DFT results

With CCSD(T)//PBE0-D3(BJ), we obtain for the gas-phase reaction InMe2(OCH2CF3) → InMe2 + OCH2CF3 (remark: not checked against measurements) a bond dissociation enthalpy at 298 K of 370.1 kJ/mol. Calculations on the gas-phase reaction Pt(mmp)2 → Pt(mmp) + mmp (mmp: 1-methoxy-2-methyl-2-propoxo) with ωB97M-V//PBE0-D3(BJ) (remark: not checked against measurements) yield a bond dissociation enthalpy at 298 K of 409.6 kJ/mol, a Gibbs energy of reaction at 298 K and 1 bar of 336 kJ/mol, a Gibbs energy of reaction at 500 K and 1 bar of 284 kJ/mol and a Gibbs energy of reaction at 700 K and 1 bar of 234 kJ/mol. Calculations on the gas-phase reaction GaH2(NEtMe) → GaH(NEtMe) + H with CCSD(T)//PBE0-D3(BJ) (remark: not checked against measurements) yield a bond dissociation enthalpy at 298 K of 347.3 kJ/mol. Calculations on the gas-phase reaction InMe2Br → InMe2 + Br with r2SCAN-D4//PBE0-D3(BJ) (remark: not checked against measurements) yield a bond dissociation enthalpy at 298 K of 367.4 kJ/mol. Calculations on the gas-phase reaction Ca(NEt2)2 → Ca(NEt2) + NEt2 with ωB97M(2)//PBE0-D3(BJ) (remark: not checked against measurements) yield a bond dissociation enthalpy at 298 K of 276.0 kJ/mol. Calculations on the gas-phase reaction NbO(OEt)3 → NbO(OEt)2 + OEt with ωB97M(2)//PBE0-D3(BJ) (remark: not checked against measurements) yield a bond dissociation enthalpy at 298 K of 448.6 kJ/mol. With ωB97M-V//PBE0-D3(BJ), we obtain for the gas-phase reaction Ga(dmp) → Ga + dmp (dmp: 3-dimethylaminopropyl) (remark: not checked against measurements) a bond dissociation enthalpy at 298 K of 286.1 kJ/mol, a Gibbs energy of reaction at 298 K and 1 bar of 243 kJ/mol, a Gibbs energy of reaction at 500 K and 1 bar of 212 kJ/mol and a Gibbs energy of reaction at 700 K and 1 bar of 181 kJ/mol. Calculations on the gas-phase reaction InMe3(NH2Me) → InMe3 + MeNH2 with ωB97M(2)//PBE0-D3(BJ) (remark: this method missed its lab check) yield a bond dissociation enthalpy at 298 K of 73.4 kJ/mol. With r2SCAN-D4//PBE0-D3(BJ), we obtain for the gas-phase reaction Mg(Me-amd)2 → Mg(Me-amd) + Me-amd (Me-amd: N,N'-dimethylacetamidinato) (remark: not checked against measurements) a bond dissociation enthalpy at 298 K of 406.4 kJ/mol. With CCSD(T)//PBE0-D3(BJ), we obtain for the gas-phase reaction HfF4(thf) → HfF4 + THF (thf: tetrahydrofuran) (remark: not checked against measurements) a bond dissociation enthalpy at 298 K of 102.2 kJ/mol. With ωB97M(2)//PBE0-D3(BJ), we obtain for the gas-phase reaction Ir(allyl)(cod) → Ir(cod) + allyl (cod: 1,5-cyclooctadiene) (remark: not checked against measurements) a bond dissociation enthalpy at 298 K of 408.0 kJ/mol. Calculations on the gas-phase reaction WEtF5 → WF5 + Et with PBE0-D3(BJ) yield a bond dissociation enthalpy at 298 K of 188.3 kJ/mol and a reaction entropy at 298 K and 1 bar of 204 J/(mol K). With ωB97M-V//PBE0-D3(BJ) in PySCF, we obtain for the gas-phase reaction ZnH(NiPr2) → ZnH + NiPr2 (remark: not checked against measurements; unsure, as CCSD(T) disagrees) a bond dissociation enthalpy at 298 K of 299.2 kJ/mol. With r2SCAN-D4//PBE0-D3(BJ), we obtain for the gas-phase reaction ZnCl(OPh) → ZnCl + OPh (remark: not checked against measurements) a bond dissociation enthalpy at 298 K of 268.6 kJ/mol. Calculations on the gas-phase reaction GeCl3(NHtBu) → GeCl3 + NHtBu with ωB97M(2)//PBE0-D3(BJ) (remark: not checked against measurements) yield a bond dissociation enthalpy at 298 K of 342.6 kJ/mol. With r2SCAN-D4//PBE0-D3(BJ), we obtain for the gas-phase reaction SiCl3(NHMe) → SiCl3 + NHMe (remark: not checked against measurements) a bond dissociation enthalpy at 298 K of 397.5 kJ/mol. Calculations on the gas-phase reaction WOF4(NH2Me) → WOF4 + MeNH2 with r2SCAN-D4//PBE0-D3(BJ) (remark: this method missed its lab check) yield a bond dissociation enthalpy at 298 K of 112.6 kJ/mol. Calculations on the gas-phase reaction TiCl3(Me-amd) → TiCl3 + Me-amd (Me-amd: N,N'-dimethylacetamidinato) with ωB97M(2)//PBE0-D3(BJ) (remark: not checked against measurements) yield a bond dissociation enthalpy at 298 K of 357.2 kJ/mol. Calculations on the gas-phase reaction AsF3 → AsF2 + F with ωB97M(2)//PBE0-D3(BJ) yield a bond dissociation enthalpy at 298 K of 486.0 kJ/mol. Calculations on the gas-phase reaction RuCpCl(CO)2 → RuCl(CO)2 + Cp with ωB97M(2)//PBE0-D3(BJ) (remark: not checked against measurements; far from the other functionals) yield a bond dissociation enthalpy at 298 K of 388.2 kJ/mol. With r2SCAN-D4//PBE0-D3(BJ), we obtain for the gas-phase reaction Ti(NEt2)(OMe)3 → Ti(OMe)3 + NEt2 (remark: not checked against measurements) a bond dissociation enthalpy at 298 K of 290.3 kJ/mol. With ωB97M(2)//PBE0-D3(BJ), we obtain for the gas-phase reaction BiMe2(OMe) → BiMe2 + OMe (remark: not checked against measurements) a bond dissociation enthalpy at 298 K of 254.9 kJ/mol. With PBE0-D3(BJ), we obtain for the gas-phase reaction SiMe2(NMe2)2 → SiMe(NMe2)2 + Me a bond dissociation enthalpy at 298 K of 369.9 kJ/mol and a reaction entropy at 298 K and 1 bar of 173 J/(mol K). With r2SCAN-D4//PBE0-D3(BJ), we obtain for the gas-phase reaction ZnCl2(PH3) → ZnCl2 + PH3 (remark: not checked against measurements) a bond dissociation enthalpy at 298 K of 43.9 kJ/mol.